Computed values

intermetallic MgLuYAl [#216] was studied in PBE, where its D(E) averaged from about 0.2 eV below to about 0.2 eV above EF equals 0.561 states/eV per atom and its average electron speed at the Fermi level equals 3.960 10⁵ m/s.

intermetallic Fe2CoNi2 [#139] was studied in EAM (force field), where its shear modulus (VRH average) equals 55.92 GPa, its modulus of elasticity (Hill average) equals 149.2 GPa, its elastic stiffness constant C11 equals 262.7 GPa, its elastic stiffness constant C12 equals 50.42 GPa, its elastic stiffness constant C13 equals 136.8 GPa and its elastic stiffness constant C33 equals 173.9 GPa.

Within PBE, an O_i⁰ center in Al2CTe [#160] (64-atom cell, from the pure elements) (remark: doubtful: it includes the strain energy of another functional's geometry) is found to have a defect formation enthalpy ΔHf of -2.39 eV.

LiLa2TaO6 [P21/c] was studied in HSE06@PBE, where its calculated smallest direct gap equals 6.045 eV.